Calculations on monoclinic Hf2IrAl3 in P21/m with DFT (r2SCAN) yield a crystal density of 9.94 g/cm³, a ΔE vs. competing phases of 103 meV atom⁻¹, an atomization energy per atom of 5.79 eV per atom and a density of states at the Fermi level of 0.61 per eV per atom.